formula & symmetry & method & mass density [g/cm^3] & formation energy ΔE$_{cp}$ relative to the most competing phases [meV/atom] & cohesive energy (E$_{coh}$) [eV per atom] & N(E$_{F}$) [per eV per atom] \\
\hline
Al$_{2}$CuLi$_{2}$ & R$\bar{3}$m, rhombohedral & r2SCAN & 3.19 & -23 & 3.10 & 0.16 \\
RhV$_{2}$C & P6$_{3}$/mmc, hexagonal & r2SCAN & 7.92 & 14 & 6.15 & 0.77 \\